The reaction Hf(CF3COO)* + CF3COOH(g) → Hf(CF3COO)2* + H* (on O) at a top Hf atom (originally bonded to 5 O) on bare amorphous HfO2 (1.19 nm² cell) was studied in rev-vdW-DF2//r2SCAN+rVV10 (remark: not checked against measurements; a state may be metastable; one patch of a glass that a learned potential made), where its energy of reaction for ligand uptake equals -1.90 eV. Within HSE06-D3(BJ)//r2SCAN+rVV10, the reaction Zr* + F* + SiBr4(g) → ZrBr* + SiFBr3(g) at a top Zr atom (originally bonded to 6 F) on β-ZrF4(100) (1.54 nm² cell) (remark: not checked against measurements) is found to have an energy of reaction for ligand uptake of -0.27 eV.